## rutile-type RuO2, +1.5% axial strain in the [110] direction
PBEsol results
λe-ph: 1.573
conduction-electron mean free path at 300 K: 4.123 nm

## tetragonal ZrH2, -2.4% axial strain in the [100] direction
r2SCAN results
λe-ph: 0.259
conduction-electron mean free path at 300 K: 10.92 nm